Calculated properties

Q: What does hybrid DFT (HSE06) give for F occupying the oxygen site in amorphous 1:1:4 In-Ga-Zn oxide (at an O site originally bonded to Zn at 1.94 Å, Zn at 1.99 Å, Zn at 2.01 Å, Zn at 2.02 Å, Fermi level at the conduction band minimum, against ½F2 and ½O2) (remark: a learned potential made the glass; not checked against measurements; one site in one model; may include the glass's own relaxation; in a larger cell the conduction band may take its electrons)?
A: The charged-state formation energy (q = -1) is 0.73 eV.

Task: estimate the rev-vdW-DF2 result for TiF adsorbed on Si-terminated C49-TiSi2(021) (axes a < c < b).
Answer: closest Ti(ads)–Si(surf) contact 2.52 Å, shortest bond between an Ti atom of the adsorbate and an Ti atom of the surface 2.89 Å and adsorbate Ti–F bond length 1.79 Å

Q: What does PBE0-D3(BJ)//ωB97X-D3(BJ) give for the ionizing electron–SbCl₂(SH) collision producing SbCl₂ + SH⁺ + 2e in the gas phase (remark: not checked against measurements)?
A: The reaction threshold energy from thermochemistry at 0 K is 12.94 eV.

Task: estimate the DD-PBE0 on HSE06 geometries result for F on O's site next to a vacancy of O in monoclinic HfO2 [P21/c] (charge -2, spin 1/2, on the O site with 4 Hf at a mean 2.20 Å and the O site with 3 Hf at a mean 2.08 Å, about C1 symmetry).
Answer: total spin-up minus spin-down population of the F atoms 0.00 electrons, total spin-up minus spin-down population of the Hf atoms 0.68 electrons and total spin-up minus spin-down population of the O atoms 0.32 electrons

Q: What does ωB97M-V//ωB97X-D3(BJ) give for dissociative ionization of gas-phase Ir(O)H by electron impact to give IrH⁺ + O + 2e⁻ (remark: not checked against measurements)?
A: The reaction threshold energy from thermochemistry at 0 K is 13.30 eV.

Task: estimate the rev-vdW-DF2 result for Mo(C6H6)2 adsorbed on Mo(111).
Answer: ZPE change on adsorption -0.11 eV, net Bader charge of the adsorbate -0.54 e, ΔWF on adsorption, 1.55 nm² per adsorbate -0.80 eV and wavenumber of the stiffest harmonic adsorbate mode 3095 cm^-1

Q: What does r2SCAN-D4//ωB97X-D3(BJ) give for the gas-phase protolysis Pt(CH2CHCH2)2 + CH3OH → Pt(CH2CHCH2)(CH3O) + CH3CHCH2 (remark: the same calculation in ωB97M-V missed its lab check on activation energies; the saddle lies below the separated products)?
A: The ΔH‡(298 K) relative to separated reactants on the singlet surface is 37.7 kJ mol⁻¹.

Task: estimate the optB88-vdW//rev-vdW-DF2 result for the (102) surface of Rh2Si [Pnma] (outer planes as cut: Rh/Si/Si2/Si at depths of 0.0/0.2/0.4/0.6 Å, axes: 5.5 × 3.9 × 7.4 Å) (remark: not checked against measurements).
Answer: surface energy γ (at mid-range chemical potentials) 2.04 J m⁻²